First-principles data

According to r²SCAN+rVV10, the reaction O-H* + MoF6 → O-MoF5* + HF at a full inhibitor layer of butylphosphonic acid (bound by BuPO3H2 + OH* → PC4H10O3* + H2O; 3.4 per nm²), less one molecule per cell, on amorphous SiO2 with 4.1 OH per 100 Å² of surface (1.45 nm² supercell) (remark: an unconfirmed saddle; one patch of a glass that a learned potential made; the slab has a lower form) has a reacting H-F distance at the transition state of 1.04 Å, a reacting Mo-O distance at the transition state of 2.04 Å, a reacting O-H distance at the transition state of 1.34 Å and a reacting Mo-F distance at the transition state of 2.25 Å.